Simulation summary

Ag2HgGeTe4 (I-42m), carriers: holes, per-atom: 0.05; r2SCAN meta-GGA; superconducting temperature with 0.05 holes per atom in r2SCAN 0.0 K; superconducting temperature by anisotropic theory with 0.05 holes per atom in r2SCAN 0.0 K; electron-phonon coupling λ with 0.05 holes per atom in r2SCAN 0.262; logarithmic mean energy of the phonons that couple with 0.05 holes per atom in r2SCAN 5.6 meV